Calculated properties

Task: estimate the ωB97M-V/SMD//B3LYP-D4 result for the reaction of HF with SiF3–OSiH3 (model compound for SiO2) that cleaves the Si–O linkage in aqueous solution (1 extra explicit H2O, 1 M etchant, associative mechanism) (remark: this method missed its lab check; the change with temperature is unreliable).
Answer: ΔG‡(80 °C, largest rise from reactants or any earlier minimum) 66.5 kJ/mol and log10 of the Eyring rate constant per bond (s⁻¹) at 80 °C and 1 M etchant 3.0

Task: estimate the HSE06 on r2SCAN+rVV10 geometries result for an unsupported (001) nanosheet of 3 cation layers taken from the Pbcn polymorph of SnO2 (isostructural with α-PbO2) (4.7 x 5.7 x 5.2 Å reference cell for hkl, uncovered surfaces) (remark: not checked against measurements; the k-mesh can miss a band edge).
Answer: ionisation energy (mean of both faces) 8.32 eV, E_vac − E_CBM averaged over both faces 6.14 eV and calculated band-gap energy (counting any surface states) 2.18 eV

Q: What does LAK on r2SCAN geometries give for a Zn atom (bonded to 4 O; 3.76 Å from the defect) at an O vacancy holding one H (charge +1; as H on metal; the missing O was bonded to 4 In; nearest metals In at 2.0 Å, In at 2.0 Å, In at 2.3 Å, In at 3.6 Å and In at 3.6 Å) in a-In–Ga–Zn–O with cation ratio In:Ga:Zn = 5:1:3 (remark: such values missed their lab check; a learned potential made the glass; the sign means little, as η is near 1)?
A: The ⁶⁷Zn NQCC (C_Q) is 19.5 MHz.

Q: What does r2SCAN give for an O atom (bonded to 2 In and 2 Zn; 2.93 Å from the defect) at an O vacancy (charge 0; the missing O was bonded to 1 In and 3 Zn; nearest metals Zn at 1.3 Å, Zn at 1.5 Å, Zn at 2.1 Å, In at 2.6 Å and In at 3.4 Å) in amorphous InZnO_x (In/Zn = 1/5) (remark: such values missed their lab check; a learned potential made the glass; includes a lasting rearrangement of the glass)?
A: The oxygen-17 quadrupolar coupling C_Q is 1.48 MHz and the quadrupolar asymmetry is 0.20.

Task: estimate the HSE06-D3(BJ)//r2SCAN+rVV10 with a ωB97M-V cluster correction result for the etch step (*Si)2SiF2 + Br2(g) → (*Si)SiBrF2 + *SiBr (Br2 breaking the Si-Si back bond; once the site has reacted with 1 F2) on Si(111):F (1 F per top Si) (supercell cross-section 1.15 nm²) (remark: not checked against measurements; an adsorbed atom starts beneath the surface).
Answer: pre-reaction adsorption energy (negative = favorable) -0.21 eV

Task: estimate the PBE0-D3(BJ)/SMD//B3LYP-D4 result for the attack of HCl(aq) that breaks the Si–N bond of Si(NH2)3-N(SiH3)2 (a cluster representing silicon nitride) (3 extra explicit H2O, [preassociated etchant] = 1 M, direct route, no adduct) (remark: this method missed its lab check; another of the molecules may react from a side branch more easily; ωB97M-V's Si-N barriers are far below those from measured etch rates).
Answer: ΔG‡(25 °C, largest rise from reactants or any earlier minimum) 91.3 kJ/mol and log10 of the reaction rate per bond in 1/s from the Eyring equation at 25 °C with the preassociated etchant complex at 1 M -3.2

Task: estimate the r2SCAN with semicore states result for an O atom (bonded to 1 In, 1 Ga and 1 Zn at 1.83 to 2.12 Å) in a-In–Ga–Zn–O with cation ratio In:Ga:Zn = 3:2:1 (melt-quench model no. 4, without defects) (remark: such values missed their lab check; a learned potential made the glass).
Answer: oxygen-17 quadrupolar coupling C_Q 5.93 MHz

Task: estimate the result of a mean-field microkinetic model on rev-vdW-DF2 (worse than guessing on published processes) for thermal AB-cycle ALD of RuAl (A = RuCl4, B = Al(CH3)3) on Al/Ru-terminated RuAl(110) (doses: 10 Pa for 2 s then 100 Pa for 10 s, with 5 s purges) (remark: this model missed its lab check; growth from the precursor alone may be false; saturation is unsure, as dense layers rebuild the surface; no growth of RuAl, with solid C favoured; that may be false, as this functional puts deposition too far uphill; the outcome rests on a by-product's vapour pressure, which is very unsure).
Answer: net per-cycle Al growth at 400 °C 0.00 atoms/nm² and net per-cycle Ru growth at 400 °C 0.00 atoms/nm²

Task: estimate the LAK on r2SCAN geometries result for an In atom (bonded to 6 O; 3.95 Å from the defect) at an O vacancy (charge +2; the missing O was bonded to 3 In; nearest metals In at 2.1 Å, In at 2.2 Å, In at 2.5 Å, In at 3.4 Å and In at 3.8 Å) in am-In2O3 (remark: such values missed their lab check, which had only other elements; a learned potential made the glass).
Answer: C_Q (e²qQ/h) of ¹¹⁵In 160 MHz

Task: estimate the r2SCAN on r2SCAN+rVV10 geometries result for an F atom (in F5W; bonded to W; F-W 1.89 Å; one of 4 alike) of the adsorbed product of the step WF6 → WF5* + F* on clean GaAs(110) surface (coverage 0.74 × 10¹⁴ cm⁻²) (remark: the product may have lower forms; less sure, as electrons probably drifted into a level that the hole pulls down).
Answer: final-state partial charge on F from Bader analysis, including the charge of the core hole -0.01 e and screening electrons gained by the adsorbate with the core hole (Bader count, which overstates charge transfer) 0.46

Q: What does rev-vdW-DF2 give for an ordered monolayer of the alcohol C4H10O (R-OH → RO* + H*, R = butyl, H* on a surface anion) on bare hexagonal La2O3(0001) (4.99 molecules per nm², 2 per cell) (remark: not checked against measurements; includes a rearrangement of the surface)?
A: The energy change per molecule on reaction of the gas with the uncoated surface (negative if energy is released) is -1.42 eV and the area-normalised energy of reaction between the uncoated substrate and the vapour (negative when exothermic) is -7.1 eV/nm².

Q: What does one-shot HSE06 on r2SCAN+rVV10 orbitals and geometries give for a free-standing rock-salt (Fm-3m) AlN(110) slab with 10 cation layers (double-sided adsorption, 2 HF per side per (2×2) cell of 46 Å²) (remark: this method missed its lab check; sensitive to the arrangement of H; the k-mesh can miss a band edge)?
A: The ionization energy from the bulk VBM averaged over both surfaces is 5.81 eV.

Q: What does LAK on r2SCAN geometries give for an In atom (bonded to 5 O; 3.76 Å from the defect) at an O vacancy (charge 0; the missing O was bonded to 3 In; nearest metals In at 1.7 Å, In at 1.8 Å, In at 2.1 Å, In at 3.5 Å and In at 3.8 Å) in amorphous InZnO_x (In/Zn = 5/1) (remark: such values missed their lab check, which had only other elements; a learned potential made the glass; it may ionize in a larger cell; the sign means little, as η is near 1)?
A: The C_Q (e²qQ/h) of ¹¹⁵In is -77 MHz.

Q: What does DD-RSH-CAM give for a Ca_{Mg} center in MgAl2O4 spinel (remark: a further charge may be stable)?
A: The highest thermodynamically stable charge state is 1 e and the lowest value of q among the stable charge states is 0.00 e.

Task: estimate the r2SCAN result for F on O's site next to Ti on Hf's site in HfZrO4 (space group Pc) (an ordered alloy, in its lowest form at each charge) (remark: its two charges lie on unlike sites or axes; not checked against measurements).
Answer: (1+/0) defect level above the top of the valence band 2.96 eV, dε(+1/0)/dP, referenced to the VBM 14 meV/GPa and ∂(E_CBM − ε(+1/0))/∂P -1 meV/GPa

Q: What does rev-vdW-DF2//r2SCAN+rVV10 give for a neutral Si atom on In's site in InN(0001)-(2×2)-In_ad, clean surface (periodic surface cell, 1.30 nm²) (remark: r2SCAN+rVV10 missed its lab check; the polar slab has an unscreened field)?
A: The segregation energy from the fifth atomic layer to an adatom's place (negative if favourable) is 2.89 eV, the segregation energy from the fifth atomic layer to a top-layer site that bears an adatom (negative if favourable) is 0.38 eV, the segregation energy from the fifth atomic layer to a threefold site in the top atomic layer (negative if favorable) is 0.49 eV and the third-atomic-layer segregation energy referenced to the fifth atomic layer (negative if exothermic) is -0.28 eV.